CCSD(T)//ωB97X-D3(BJ) gives dissociative electron attachment to gas-phase HCOF yielding O⁻ and CHF (remark: not checked against measurements) an E<sub>th</sub> (thermochemical, 0 K) of 6.52 eV.

ωB97M-V//ωB97X-D3(BJ) gives the gas-phase ion-pair dissociation e⁻ + CClBr<sub>2</sub>I → CClBrI⁺ + Br⁻ + e⁻ (remark: not checked against measurements) an E<sub>th</sub> (thermochemical, 0 K) of 6.69 eV.

PBE0-D3(BJ)//ωB97X-D3(BJ) predicts that dissociative electron attachment to gas-phase MoSF yielding S⁻ and MoF (remark: not checked against measurements) has an E<sub>th</sub> (thermochemical, 0 K) of 2.42 eV.

PBE0-D3(BJ)//ωB97X-D3(BJ) predicts that the gas-phase dissociative ionization e⁻ + Ta(NtBu)(NMe2) → Ta(NMe2) + NtBu⁺ (rearranged) + 2 e⁻ (remark: not checked against measurements) has an E<sub>th</sub> (thermochemical, 0 K) of 11.72 eV.

PBE0-D3(BJ)//ωB97X-D3(BJ) predicts that the gas-phase dissociative ionization e⁻ + SiI(NMe2) → Si(NMe2) + I⁺ + 2 e⁻ (remark: not checked against measurements) has an E<sub>th</sub> (thermochemical, 0 K) of 13.40 eV.

PBE0-D3(BJ)//ωB97X-D3(BJ) predicts that the gas-phase dissociative electron attachment e⁻ + SiMe3(dmp) → SiMe3 + dmp⁻ (dmp: 3-dimethylaminopropyl) (remark: not checked against measurements) has an E<sub>th</sub> (thermochemical, 0 K) of 3.75 eV.

PBE0-D3(BJ)//ωB97X-D3(BJ) gives the reaction ZnFBr(g) + e⁻ → ZnF⁻(g) + Br(g) (remark: not checked against measurements) an E<sub>th</sub> (thermochemical, 0 K) of 1.93 eV.

CCSD(T)//ωB97X-D3(BJ) predicts that the reaction ZrFCl<sub>2</sub>(g) + e⁻ → ZrCl<sub>2</sub>⁻(g) + F(g) (remark: not checked against measurements) has an E<sub>th</sub> (thermochemical, 0 K) of 5.29 eV.

PBE0-D3(BJ)//ωB97X-D3(BJ) predicts that dissociative electron attachment to gas-phase AlCl(OH) yielding Cl⁻ and Al(OH) (remark: not checked against measurements) has an E<sub>th</sub> (thermochemical, 0 K) of -0.42 eV.

B2GP-PLYP-D3(BJ)//ωB97X-D3(BJ) gives the gas-phase dissociative ionization e⁻ + TaF4(OtBu) → TaF3(OtBu) + F⁺ + 2 e⁻ (remark: not checked against measurements) an E<sub>th</sub> (thermochemical, 0 K) of 23.50 eV.

B2GP-PLYP-D3(BJ)//ωB97X-D3(BJ) predicts that the reaction SiHF<sub>2</sub>I(g) + e⁻ → SiHFI⁻(g) + F(g) (remark: not checked against measurements) has an E<sub>th</sub> (thermochemical, 0 K) of 4.32 eV.

B2GP-PLYP-D3(BJ)//ωB97X-D3(BJ) gives the gas-phase dissociative ionization e⁻ + InMe2(OPh) → InMe2 + OPh⁺ + 2 e⁻ (remark: not checked against measurements) an E<sub>th</sub> (thermochemical, 0 K) of 11.49 eV.

r2SCAN-D4//ωB97X-D3(BJ) gives the gas-phase ion-pair formation e⁻ + ZnMe(iBu) → Zn(iBu)⁺ + CH3⁻ + e⁻ (remark: not checked against measurements) an E<sub>th</sub> (thermochemical, 0 K) of 9.83 eV.

PBE0-D3(BJ)//ωB97X-D3(BJ) gives the gas-phase dissociative ionization e⁻ + HfF(NMe2)3 → HfF(NMe2)2 + NMe2⁺ + 2 e⁻ (remark: not checked against measurements; a ground state's spin is unsure; the ion is taken intact, though it has a lower isomer) an E<sub>th</sub> (thermochemical, 0 K) of 12.60 eV.

PBE0-D3(BJ)//ωB97X-D3(BJ) gives the reaction Zn(NH<sub>2</sub>)<sub>2</sub>(g) + e⁻ → Zn(NH<sub>2</sub>)⁻(g) + NH<sub>2</sub>(g) (remark: not checked against measurements) an E<sub>th</sub> (thermochemical, 0 K) of 2.36 eV.

ωB97M-V//ωB97X-D3(BJ) gives Cl-atom loss on electron ionization of gaseous TaCl<sub>5</sub> (products: TaCl<sub>4</sub>⁺ + Cl + 2 e⁻) (remark: not checked against measurements) an E<sub>th</sub> (thermochemical, 0 K) of 10.77 eV.